Crystal, Symmetry, Theory, Absolute difference between majority- and minority-spin VBM energies [eV], Opposite-spin conduction band edge above the CBM [eV]
Cl8In2PaPb, P2/m, r2SCAN+rVV10, 1.07, 0.31
Cl6Cs2KU, Fm-3m, r2SCAN+U, 3.51, 0.04